formula & symmetry & method & net magnetic moment μ [μB/atom] \\
\hline
tellurite (tellurium(IV) oxide) & - & r2SCAN+rVV10 & 0.00 \\
CaGe2As2S2 & P-3m1, no. 164 & r2SCAN+rVV10 & 0.00 \\
cobaltite (cobalt arsenic sulfide) & - & r2SCAN meta-GGA & 0.00 \\
TlSeH & P4/nmm & r2SCAN meta-GGA & 0.00 \\
Pt3PbP & P4mm, no. 99 & r2SCAN meta-GGA & 0.00 \\
VPtAl & F-43m, no. 216 & DFT (PBE) & 0.00 \\
CsGaTe2 & I-4m2 & r2SCAN+rVV10 & 0.00 \\
WCo2P3 & P-6m2 & r2SCAN meta-GGA & 0.00 \\